{"compound": "Ag3 S2 Te2 V1", "space_group": "Cmm2, orthorhombic", "method": "PET-MAD-S 1.6 (machine-learned potential)", "lowest optical phonon at the zone centre (negative if imaginary) [cm⁻¹]": 32.46, "mean lattice thermal conductivity at 300 K [W/(m K)]": 1.027, "mean lattice thermal conductivity at 300 K with a single isotope of each element [W/(m K)]": 1.029}
{"compound": "Ag8 Al1", "space_group": "I4/mmm, tetragonal", "system": "biaxially strained by -1.5% in the (110) plane", "method": "EAM (force field)", "lowest optical phonon at the zone centre (negative if imaginary) [cm⁻¹]": 90.99}
{"compound": "Na3 P1 Se4", "space_group": "Pmn21, orthorhombic", "method": "HSE06", "lowest optical phonon at the zone centre (negative if imaginary) [cm⁻¹]": 23.24}
{"compound": "Ca2 F6 Hg1", "space_group": "Immm, orthorhombic", "system": "biaxially strained by +2.4% in the (001) plane", "method": "r2SCAN", "lowest optical phonon at the zone centre (negative if imaginary) [cm⁻¹]": 86.89, "mean electronic relative permittivity": 2.514, "long-wavelength refractive index (mean over directions)": 1.586}
{"compound": "ZnCu7", "space_group": "Fm-3m", "method": "PBEsol", "lowest optical phonon at the zone centre (negative if imaginary) [cm⁻¹]": 111.7, "electron-phonon coupling constant λ": 0.150, "electrons' mean free path at 300 K [nm]": 29.54}
{"compound": "TaV2W3", "space_group": "Amm2", "method": "PBEsol", "lowest optical phonon at the zone centre (negative if imaginary) [cm⁻¹]": 138.0, "electron-phonon coupling constant λ": 0.364, "electrons' mean free path at 300 K [nm]": 9.338}
{"compound": "MgCdZn2S4", "space_group": "R3m", "method": "r2SCAN", "lowest optical phonon at the zone centre (negative if imaginary) [cm⁻¹]": 38.17, "lattice thermal conductivity across the c axis at 300 K [W/(m K)]": 10.52}
{"compound": "Br1 Cl1 Ge1", "space_group": "C2/m, monoclinic", "method": "rVV10", "remark": "doubtful: it relaxed to a cell whose proportions differ from the given one's by over 8%", "lowest optical phonon at the zone centre (negative if imaginary) [cm⁻¹]": 42.92}
{"compound": "orthorhombic NiGe", "space_group": "Pnma, orthorhombic", "system": "uniaxial strain ε = -2% along [001]", "method": "PBEsol", "lowest optical phonon at the zone centre (negative if imaginary) [cm⁻¹]": 107.4}
{"compound": "C1 Mg1 N2", "space_group": "R-3m, rhombohedral", "system": "biaxially strained by -1% in the (0001) plane", "method": "PBEsol", "lowest optical phonon at the zone centre (negative if imaginary) [cm⁻¹]": 262.1, "mean electronic relative permittivity": 3.390, "long-wavelength refractive index (mean over directions)": 1.841, "birefringence (extraordinary less ordinary index)": 0.549}
{"compound": "AuMg3Zn2", "space_group": "Amm2", "method": "LDA", "lowest optical phonon at the zone centre (negative if imaginary) [cm⁻¹]": 89.28}
{"compound": "ZrNbGaC", "space_group": "P-6m2", "method": "PBEsol", "lowest optical phonon at the zone centre (negative if imaginary) [cm⁻¹]": 76.59, "resistivity from phonons at 300 K (in the basal plane) [μΩ cm]": 40.27, "resistivity from phonons at 300 K (along c) [μΩ cm]": 59.93, "electron-phonon coupling constant λ": 0.378, "electrons' mean free path at 300 K [nm]": 5.636}